Calculated properties

At the rev-vdW-DF2 level, As replacing S (As(S)) (site 2 of 3) in SnHfS3Te [#156] (substituted fraction x = 1/12) shows a density of states within about 0.4 eV of the Fermi energy of 0.272 states/eV per atom.
According to DD-RSH-CAM, Re replacing Mn (Re(Mn)) in MnK2Cl4Br2 [#139] (substituted fraction x = 1/4) (remark: doubtful) has a calculated largest eigenvalue gap in the neighborhood of the Fermi level of 1.694 eV.
At the r2SCAN-L level, the lanthanum rhodium palladium silicide LaRhPdSi2 [#119] shows a density of states within about 0.2 eV of the Fermi energy of 0.807 states/eV per atom.
At the HSE06 level, PuH3 [P63/mmc] (remark: not the ground state) shows a density of states within about 0.4 eV of the Fermi energy of 0.009 states/eV per atom and a maximum local spin moment of 4.168 Bohr magnetons.
At the PBEsol level, Cd substituting for Ag (9-fold site) in CaAg4Al6 [P-6m2] (1 in 12) shows a ΔE_sub of 0.98 eV.
At the HSEsol level, the (10-11) surface of Pd-Cu-In compound Pd2CuIn4 [#166] (10.9 Å slab) (remark: doubtful: it includes the strain energy of another functional's geometry) shows a surface energy γ of 0.79 J/m².
At the PBEsol level, a neutral As interstitial (As(i)) in Ga3In4PAs6 [#1] (28 atoms/cell) (remark: doubtful) shows a net spin magnetisation per cell of 0.220 Bohr magnetons and a maximum local spin moment of 0.049 Bohr magnetons.
At the HSE12s level, the Sr-Au-Ag-Al compound SrAu2AgAl2 [#164] shows a density of states within about 0.2 eV of the Fermi energy of 0.268 states/eV per atom.